| Formula | Symmetry | Method | Average volume per atom [A^3/atom] |
|---|---|---|---|
| SnGeSiC7 | Cm | GFN1-xTB (tight binding) | 9.3 |
| Ca2Pb4Te2Se3S | Pmmm, no. 47 | HSE | 30.0 |